Calculated properties

According to r²SCAN, TlScS2 (P63/mmc) has a ρ_calc of 5.61 g/cc, an energy relative to competing phases of -21 meV per atom and a cohesive energy per atom of 4.59 eV per atom.
According to r2SCAN+D4, VO(AsO4) (P4/n) has a ρ_calc of 4.21 g/cc and an energy relative to competing phases of -17 meV per atom.
At the r2SCAN+rVV10 level, K9HC13O(OH)8 (P1) shows a ρ_calc of 2.20 g/cc, an energy relative to competing phases of 45 meV per atom and a cohesive energy per atom of 4.83 eV per atom.
At the r2SCANh level, NaBe7Ge7PN16 (P1) shows a ρ_calc of 4.71 g/cc and an energy relative to competing phases of 91 meV per atom.
At the r²SCAN level, Th2Ge2SiTe (Cmm2) shows a ρ_calc of 8.55 g/cc, an energy relative to competing phases of 12 meV per atom, a cohesive energy per atom of 5.31 eV per atom and a density of states at the Fermi energy of 0.29 per eV per atom.
According to r²SCAN, La2Pd3O9 (I23) has a ρ_calc of 6.59 g/cc, an energy relative to competing phases of -14 meV per atom and a cohesive energy per atom of 4.96 eV per atom.
At the r²SCAN level, BaLaGe2 (Pmmn) shows a ρ_calc of 5.86 g/cc, a cohesive energy per atom of 4.24 eV per atom and a density of states at the Fermi energy of 0.579 per eV per atom.
According to r²SCAN, RbBa2AgHg2Se2S2F2 (C2/m) has a ρ_calc of 6.20 g/cc, an energy relative to competing phases of 43 meV per atom and a cohesive energy per atom of 3.52 eV per atom.
At the r²SCAN level, Rb2BiNbO6 (Amm2) shows a ρ_calc of 6.52 g/cc, an energy relative to competing phases of 60 meV per atom and a cohesive energy per atom of 4.66 eV per atom.
According to r²SCAN, CsIr2Al9 (P4/mbm) has a ρ_calc of 4.79 g/cc, an energy relative to competing phases of 123 meV per atom, a cohesive energy per atom of 4.32 eV per atom and a density of states at the Fermi energy of 0.37 per eV per atom.
At the r²SCAN level, AgS2O7 (C2/c) shows a ρ_calc of 3.13 g/cc, an energy relative to competing phases of -20 meV per atom and a cohesive energy per atom of 3.94 eV per atom.
At the r²SCAN level, Y3Ag2Al7 (R-3m) shows a ρ_calc of 4.80 g/cc, an energy relative to competing phases of -30 meV per atom, a cohesive energy per atom of 4.10 eV per atom and a density of states at the Fermi energy of 0.35 per eV per atom.
According to r²SCAN, BeCdSi2As4 (I-4) has a ρ_calc of 4.64 g/cc, an energy relative to competing phases of 44 meV per atom and a cohesive energy per atom of 3.42 eV per atom.
According to r²SCAN, MnAu3Sn4 (P-3m1) has a ρ_calc of 10.37 g/cc, an energy relative to competing phases of 34 meV per atom, a cohesive energy per atom of 3.45 eV per atom and a density of states at the Fermi energy of 0.35 per eV per atom.
According to r2SCAN+rVV10, Sn4TeBr6 (R3) has a ρ_calc of 4.67 g/cc, an energy relative to competing phases of 87 meV per atom and a cohesive energy per atom of 2.92 eV per atom.
At the r2SCAN+rVV10 level, LaAg8Te6 (R-3) shows a ρ_calc of 7.47 g/cc, an energy relative to competing phases of 44 meV per atom, a cohesive energy per atom of 3.32 eV per atom and a density of states at the Fermi energy of 0.35 per eV per atom.